DFT results

Task: estimate the GGA-PBE result for a neutral missing Ge atom in a sheet of GeBi2Te4 (in-plane strain εxx = εyy = +1%, 28 atoms per cell).
Answer: largest spin moment on one atom 0.000 μB

Task: estimate the GGA-PBEsol result for ScVNO (R3m) (remark: doubtful).
Answer: lowest optical phonon at the zone centre (negative if imaginary) 240.2 cm⁻¹

Q: What does r²SCAN+D3(BJ) give for ZrMoS4 (R3m)?
A: The lattice constant a is 3.362 Å and the lattice constant c is 36.53 Å.

Q: What does GGA-PBE give for calcite-type vanadium(III) borate?
A: The density of states within about 0.4 eV of the Fermi level is 0.441 states/eV per atom, the spin polarisation near the Fermi level is 100 % and the highest zone-centre vibration of the computed cell is 1154 cm⁻¹.

Task: estimate the r²SCAN result for NbTi3Si2Ge2 (Pmmm).
Answer: lattice constant a 3.633 Å, lattice constant b 4.583 Å and lattice constant c 7.481 Å

Q: What does GGA-PBEsol give for a film, in (100) orientation, of In2AlN3 (film thickness ~10 Å, plane indexed on the ordered lattice, Sc replacing the outermost In atoms)?
A: The electron affinity is 2.08 eV.

Q: What does GGA-PBE give for the (11-20) surface plane of Ni4InSb (P-6m2) (t_film = 4.3 Å)?
A: The work function is 4.45 eV.

Task: estimate the DFT-LDA result for Al replacing Sn in SnPtS2Se2 (P3m1) (1 out of 4) (remark: doubtful: it includes the strain energy of another functional's geometry).
Answer: substitution energy -1.55 eV

Task: estimate the GGA-PBEsol result for the (010) surface plane of ordered Sn0.5Ge0.5Se0.5Te0.5 (Cm) (t_film = 10.4 Å).
Answer: ionization potential 4.58 eV

Q: What does DFT-LDA give for Sn replacing Si (site 4 of 4) in Ti3MoSi4 (Pm) (25% Sn-doped)?
A: The density of states within about 0.4 eV of the Fermi level is 0.647 states/eV per atom.

Q: What does r²SCAN give for the (001) surface plane of ReSTe (F-43m) (t_film = 10.0 Å)?
A: The mean distance to the nearest neighbour is 2.462 Å, the distance between the film's outermost nuclei is 8.209 Å and the shortest distance between two atoms is 2.273 Å.

Q: What does GGA-PBEsol give for Ti replacing Lu in Lu2CdS4 (I4_1/amd) (1 out of 8) (remark: doubtful)?
A: The net spin moment of the cell is 0.886 μB and the largest spin moment on one atom is 0.622 μB.

Task: estimate the DFT-LDA result for Bi2InSbTe6 (Cm) (remark: doubtful: the gap is so narrow that the bands may be inverted).
Answer: electron effective mass 0.18 m_e

Task: estimate the PBE+D3(BJ) result for stannous iodide (P-3m1).
Answer: static dielectric constant 22.1

Task: estimate the r²SCAN+rVV10 result for As replacing S (next to 3 Ta) in ordered Ta0.5Nb0.5S2 (P-6m2) (1 out of 16).
Answer: density of states within about 0.4 eV of the Fermi level 0.608 states/eV per atom

Q: What does DFT-LDA give for the (11-20) surface of AgInSn (P3m1) (6.7 Å film) (remark: doubtful)?
A: The density of states within about 0.2 eV of the Fermi level is 0.324 states/eV per atom.